Calculated properties

AlHI* → AlI* + H* on Mo(110) was studied in r2SCAN+rVV10//rev-vdW-DF2 (remark: this method puts whole depositions too far uphill; an adsorbate has partly split), where its reaction energy (each species adsorbed separately) equals -0.29 eV.
decomposition of adsorbed Ir(C2H5)F5 to adsorbed IrF5 and adsorbed C2H5 on the Ir(111) surface was studied in RPBE//rev-vdW-DF2 (remark: this method puts whole depositions too far uphill), where its reaction energy (each species adsorbed separately) equals 0.20 eV.
the reaction CHCHCO* + O* → CCHCO* + OH* on Ru(0001) was studied in rev-vdW-DF2 (remark: not checked against measurements), where its reaction energy (each species adsorbed separately) equals 0.53 eV.
Within r2SCAN+rVV10, the reaction O-H* + BuCHCH2 → O-(BuCHCH2·H)* (BuCHCH2 = 1-hexene) on a-SiO2 slab with 4.1 surface OH per nm² (A = 1.45 nm² per cell) (remark: not checked against measurements; one patch of a glass that a learned potential made; the slab has a lower form) is found to have a reaction energy (from the separated reactants to the adsorbed products, with the surface annealed) of -1.18 eV.
CHNH2* → CNH2* + H* on Co(0001) was studied in rev-vdW-DF2 (remark: not checked against measurements), where its reaction energy (each species adsorbed separately) equals -0.61 eV.
the surface reaction CH2CC_ads → CHCC_ads + H_ads on Al3Sc(111), Al/Sc termination was studied in r2SCAN+rVV10//rev-vdW-DF2 (remark: not checked against measurements), where its reaction energy (each species adsorbed separately) equals -0.39 eV.
The reaction [C2H5O]* + Hf(MeCp)2Me(OMe) → Me* + [C2H5O]Hf(MeCp)2(OMe) (Hf(MeCp)2Me(OMe) = methoxo(methyl)bis(methylcyclopentadienyl)hafnium) at a full inhibitor layer of ethanol (bound by EtOH → C2H5O* + ½ H2; 4.7 per nm²) on clean (111) surface of copper (A = 1.48 nm² per cell) was studied in r2SCAN+rVV10 (remark: not checked against measurements), where its reaction energy (from the separated reactants to the adsorbed products) equals -1.20 eV.
The etch step (*N)SiF3 + HCl(g) → *NH + SiClF3(g) (HCl breaking the last Si-N back bond; once the site has reacted with 2 HF) on amorphous Si3N4 with 4.3 F and 4.3 NH per nm² (at the Si that starts bonded to F at 1.57, F at 1.57, F at 1.58 and N at 1.68 Å, whose 1.68 Å bond breaks, 1.16 nm² cell) was studied in RPBE//r2SCAN+rVV10 (remark: not checked against measurements; its edge-sharing tetrahedra may be unusually reactive; one patch of a glass that a learned potential made; one site of one small amorphous model; the reference surface relaxed to a lower form; the surface is metastable, as it has a lower form), where its reaction energy (from the separated reactants to the separated products) equals -0.28 eV, its reaction energy (from the separated reactants to the adsorbed products, before desorption) equals -0.08 eV and its desorption energy of the gaseous product equals -0.20 eV.
The reaction SiH2Cl* → SiHCl* + H* (decomposition of an adsorbed fragment; the group's H moves to a surface Si atom that is three or more bonds from its site, and its Si atom bonds to a surface Ge atom that is two bonds from its site) at the two atoms of one dimer (Si-SiH2Cl and Si-Cl) on otherwise clean Si(001)-2×1, with one Ge atom in the nearest like top site that isn't bonded to the site (2.36 nm² cell) was studied in rev-vdW-DF2//r2SCAN+rVV10 (remark: not checked against measurements; a bare dimer is flat rather than buckled in some state), where its reaction energy equals -0.13 eV and its reaction energy (to the product, at the best site found) equals -0.84 eV.
The etch step (*Si)2SiCl2 → the surface without it + SiCl2(g) (SiCl2 leaving; once the site has reacted with 1 HCl) on Si(100)-(2×1), with one H on each dimer atom (1.18 nm² cell) was studied in HSE06-D3(BJ)//r2SCAN+rVV10 (remark: not checked against measurements), where its reaction energy (to the adsorbed products, before desorption) equals 3.14 eV.
Within rev-vdW-DF2//r2SCAN+rVV10, the reaction [C2H5O]* + HfCl4 → Cl* + [C2H5O]HfCl3 at a full inhibitor layer of ethanol (bound by EtOH → C2H5O* + ½ H2; 6.7 per nm²), less one molecule per cell, on bare W(110) (1.48 nm² cell) (remark: not checked against measurements; the reference layer relaxed to a lower form) is found to have a reaction energy (from the separated reactants to the adsorbed products) of -0.84 eV.
Within optB88-vdW//rev-vdW-DF2, the formation of CH* and C* from CHC* on the Si-terminated (021) facet of TiSi2 in the C49 structure (axis convention a < c < b) (remark: not checked against measurements) is found to have a reaction energy (each species adsorbed separately) of -0.71 eV.
Within rev-vdW-DF2, *CH3C(CH2)CH3 → *CH3C(CH2)CH2 + *H on theta-CuAl2(001) (Al-terminated) (remark: not checked against measurements) is found to have a reaction energy (each species adsorbed separately) of 0.16 eV.
the reaction of PtCl* with H* to form Pt* and HCl* on Si-terminated PtSi(011) (cell with b < a < c) was studied in rev-vdW-DF2 (remark: this method puts whole depositions too far uphill), where its reaction energy (each species adsorbed separately) equals 1.59 eV.
The reaction RuO4 → RuO4* (between the inhibitors) at a full inhibitor layer of benzotriazole (bound by benzotriazole → C6H4N3* + ½ H2; 5.0 per nm²) on clean (100) surface of TiN (A = 1.78 nm² per cell) was studied in rev-vdW-DF2//r2SCAN+rVV10 (remark: not checked against measurements), where its reaction energy (from the separated reactants to the adsorbed products) equals -2.33 eV.